Calculated properties

The reaction [C2H3O2]* + AlMe2(OiPr) → Me* + [C2H3O2]AlMe(OiPr) (AlMe2(OiPr) = isopropoxodimethylaluminium) at a full inhibitor layer of acetic acid (bound by AcOH + OH* → C2H3O2* + H2O; 3.4 per nm²) on amorphous SiO2 with 4.1 OH per nm² (1.45 nm² cell, gas at 10 Pa) was studied in transition-state theory on ωB97M-V//r2SCAN+rVV10 (remark: not checked against measurements; an unconfirmed saddle; one patch of a glass that a learned potential made; the slab has a lower form; with estimated vibrations), where its log10 of the surface reaction rate constant relative to the adsorbed state, k in s⁻¹, T = 250 °C equals -2.0.
Within transition-state theory on rev-vdW-DF2//r2SCAN+rVV10, the reaction [C6H5S]* + Mo(CO)6 → [C6H5S]Mo(CO)5* + CO at a full inhibitor layer of benzenethiol (bound by PhSH + NH2* → C6H5S* + NH3; 3.4 per nm²), less one molecule per cell, on amorphous Si3N4 with 4.3 NH2 and 4.3 NH per nm² (1.16 nm² cell, gas at 10 Pa) (remark: not checked against measurements; from a constrained structure, not a true saddle; its edge-sharing tetrahedra may be unusually reactive; one patch of a glass that a learned potential made; the slab has a lower form; with estimated vibrations) is found to have a log10 of the surface reaction rate constant relative to the adsorbed state, k in s⁻¹, T = 250 °C of -10.5.
The reaction [C5H7O2]* + MoCl5 → Cl* + [C5H7O2]MoCl4* at a full inhibitor layer of acetylacetone (enol) (bound by Hacac + OH* → C5H7O2* + H2O; 3.3 per nm²), less one molecule per cell, on amorphous HfO2 surface with an OH density of 6.7 nm⁻² (at a gas pressure of 10 Pa, in a 1.19 nm² simulation cell) was studied in transition-state theory on optB88-vdW//r2SCAN+rVV10 (remark: not checked against measurements; its electronic state is in doubt; one patch of a glass that a learned potential made; with estimated vibrations), where its log10 of the surface reaction rate constant relative to the adsorbed state, k in s⁻¹, T = 400 °C equals 5.0.
The reaction O-H* + MoCl5 → O-MoCl4* + HCl at a full inhibitor layer of butylsilane (bound by SiH3(nBu) + H* → SiC4H11* + H2; 2.7 per nm²) on amorphous Al2O3 surface with an OH density of 7.2 nm⁻² (at a gas pressure of 10 Pa, in a 1.11 nm² simulation cell) was studied in transition-state theory on optB88-vdW//r2SCAN+rVV10 (remark: not checked against measurements; an unconfirmed saddle; one patch of a glass that a learned potential made; the slab has a lower form; with estimated vibrations), where its log10 of the surface reaction rate constant relative to the adsorbed state, k in s⁻¹, T = 400 °C equals 3.3.